DFT results

[DFT (r2SCAN)] Mg₆IrIn₂ in P6̄2m: formation energy = -0.24 eV/atom
[DFT (r2SCAN)] Rb₂InRhO₄ in P3̄m1: formation energy = -1.46 eV/atom
[r²SCAN+rVV10] Ag₂AuNpCl₈ in P1̄: formation energy = -1.21 eV/atom
[DFT (r2SCAN)] K2TbIO6 in Fm-3m: formation energy = -1.89 eV/atom
[DFT (r2SCAN)] PbCuP2O7 in P21/c: formation energy = -2.00 eV/atom
[DFT (r2SCAN)] Rb2LiCoH6 in P-3m1: formation energy = -0.37 eV/atom
[DFT (r2SCAN)] ThRh₂Ge₂ in I4/mmm: formation energy = -0.92 eV/atom
[r²SCAN+rVV10] CsK₂TcBr₈ in P2/m: formation energy = -1.28 eV/atom
[DFT (r2SCAN)] SrAgCuSe₂ in C2/m: formation energy = -0.95 eV/atom
[DFT (r2SCAN)] La₆CuSn₂ in P6̄2m: formation energy = -0.52 eV/atom
[DFT (r2SCAN)] NiPdGe in P6̄2m: formation energy = -0.40 eV/atom
[DFT (r2SCAN)] BaLa₂Ru in R3m: formation energy = -0.17 eV/atom
[DFT (r2SCAN)] ZrAu₄Ga₂ in R3̄m: formation energy = -0.33 eV/atom
[r²SCAN+rVV10] C2H2Cl2Cu2N3 in Pnna: formation energy = -0.23 eV/atom
[DFT (r2SCAN)] La2CoGe2 in C2/m: formation energy = -0.70 eV/atom
[DFT (r2SCAN)] Sr₄AuIn in Pnma: formation energy = -0.46 eV/atom